First-principles data

We ran transition-state theory on rev-vdW-DF2//r²SCAN+rVV10 on the reaction [C5H7O2]* + Ru(C6H6)(chd) → [C5H7O2]Ru(C6H6)* + chd (Ru(C6H6)(chd) = (benzene)(1,3-cyclohexadiene)ruthenium) at a full inhibitor layer of acetylacetone (enol) (bound by Hacac → C5H7O2* + ½ H2; 3.4 per nm²) on bare (100) face of TiN (lateral cell area 1.78 nm², under 10 Pa of gas) (remark: not checked against measurements; from a constrained structure, not a true saddle; with estimated vibrations) and found that its log10 of the reaction probability per surface collision at 250 °C is -53.6.
When substitutional P on the S site of freestanding single-layer Janus MoSSe (2H phase) is calculated with rev-vdW-DF2 (remark: not checked against measurements), the formation energy when neutral (from black P and α-S) is 1.88 eV.
We ran PBE0-D3(BJ)//ωB97X-D3(BJ) on gaseous CoCp(CO)(N2) (name: carbonyl(cyclopentadienyl)(dinitrogen)cobalt) (remark: not checked against measurements; the double hybrid and the other functionals disagree; the ion is at best metastable) and found that its vertical detachment energy (VDE) of the anion is 1.14 eV.
When gaseous GeMe2(OSiMe3) (name: dimethyl(trimethylsiloxo)germanium) is calculated with ωB97M-V//ωB97X-D3(BJ) (remark: not checked against measurements), the adiabatic ionization energy is 6.16 eV.
We ran RPBE//rev-vdW-DF2 on the reaction RuO2* → RuO* + O* on Ru(0001) precovered with 3.9 O per nm² (1.02 nm² cell) (remark: the layer rearranges into a higher form than its reference, and a lower one may exist; the clean surface was searched harder than the layer) and found that its transition-state destabilization relative to the clean surface, both energies referenced to the gas (positive = less stable) is 0.96 eV.
We ran r²SCAN+rVV10 on MgCp2 adsorbed on bare W(110) (molecularly adsorbed at 0.88 per nm²) (remark: partly dissociated, with a bond stretched by over 18%) and found that its length of the shortest adsorbate-to-surface Mg-W bond is 2.69 Å, its length of the shortest adsorbate-to-surface C-W bond is 2.18 Å, its length of the shortest adsorbate-to-surface H-W bond is 1.94 Å, its largest adsorption-induced change in Mg-C bond length is 1.134 Å, its largest adsorption-induced change in C-H bond length is 0.106 Å and its largest change in C-C bond length on adsorption is 0.092 Å.
We ran DFT (PBEsol) on monoclinic (P21/c) HfO2 with Y on 6.25% of the cation sites, Gd on 6.25% of the cation sites and compensating vacancies on 3.12% of the O sites (stress-free, one quasi-random Hf28Y2Gd2O62 cell) (remark: not checked against measurements) and found that its smallest of the three pseudocubic lattice parameters is 5.148 Å, its intermediate pseudo-cubic cell parameter is 5.199 Å and its longest pseudocubic lattice parameter is 5.304 Å.
When the reaction Al(N(CH3)2)2(Cp)* → Al(N(CH3)2)(Cp)* + N(CH3)2* on Al-terminated γ-TiAl(110) is calculated with RPBE//rev-vdW-DF2 (remark: this method puts whole depositions too far uphill), the surface reaction energy ΔE, each adsorbate in its own cell is -0.53 eV.
We ran r²SCAN+rVV10 on a C atom (in CH3Ga; bonded to 3 H and Ga) of reacted GaMe3 (split into CH3Ga (on Ru), CH3 (on Ru) and CH3 (on Al and Ru)) on bare (110) face of RuAl (at a coverage of 1.00/nm²) (remark: other products may be lower) and found that its C-H bond distance is 1.09 Å, its C-Ga bond distance is 1.95 Å and its height above the topmost non-hydrogen atom of the adsorbate-free surface is 3.9 Å.
We ran r²SCAN-D4/SMD//B3LYP-D4 on the solution reaction HF + Ti(OH)3(OTiF(OH)2) → TiF2(OH)2 + Ti(OH)4 (solvent: water) (pure water as a continuum only, non-dissociated solutes at 1 mol/L) (remark: checked against only a few measurements; the continuum hydrates HF too weakly) and found that its Gibbs free energy change for the reaction at 25 °C is -33.7 kJ/mol.
We ran HSE06 hybrid DFT on O on N's site next to a vacancy of N in β-Si3N4 [P63/m] (charge +1, spin 1/2, on the N site with 3 Si at a mean 1.73 Å and the N site with 3 Si at a mean 1.74 Å, about Cs symmetry, nucleus: N with 3 Si at 1.71 to 1.75 Å, 3.6 Å from the atom with the most spin, mean of 2 alike) (remark: this charge is never the stable one) and found that its a_iso(¹⁴N) is 7.68 MHz, its axial part b of the ¹⁴N hyperfine interaction (A∥ = a_iso + 2b) is 1.22 MHz, its CQ(¹⁴N) is -2.31 MHz, its EFG asymmetry (Vxx − Vyy)/Vzz is 0.22, its Voronoi atomic spin population ρ is 0.022 electrons and its s-orbital spin population in the atom's PAW sphere is 0.003 electrons.
When the reaction CH3N* → CH2N* + H* on Mo/N-terminated β-Mo2N(001) is calculated with optB88-vdW//rev-vdW-DF2 (remark: the same calculation in rev-vdW-DF2 missed its lab check), the activation energy from the adsorbed reactant is 0.53 eV.